HSE06 run on LaK2SbTe3S [No. 6] finished: E_form = -1.20 eV per atom
rev-vdW-DF2 run on W3NbS7Se [No. 156] finished: E_form = -0.97 eV per atom
SevenNet-0 (machine-learned potential) run on YInSe2 [No. 67] finished: E_form = -1.18 eV per atom
MACE-MPA-0 (machine-learned potential) run on ZnCd2Pb2Se5 [No. 8] finished: E_form = -0.54 eV per atom
LDA run on AlFe4Hf5 [No. 123] finished: E_form = -0.38 eV per atom
HSE06+D3(BJ) run on C10H6F6N2O2 [No. 2] (remark: doubtful: it includes the strain energy of another functional's geometry) finished: E_form = -0.72 eV per atom
LDA run on Bi2Tl2Ca [No. 194] finished: E_form = -0.20 eV per atom
r2SCAN run on Zr3Pd2Ni2Bi2Sb2 [Pm] finished: E_form = -0.55 eV per atom
vdW-DF3-opt2 run on VCs3Te4 [No. 217] finished: E_form = -0.76 eV per atom
rev-vdW-DF2 run on AlPSnS [No. 156] finished: E_form = -0.44 eV per atom
LDA run on Cu6InSn [P-6m2] (remark: doubtful: it includes the strain energy of another functional's geometry) finished: E_form = 0.00 eV per atom
PBEsol run on Ga2CuIr2CrHf2 [No. 115] finished: E_form = -0.53 eV per atom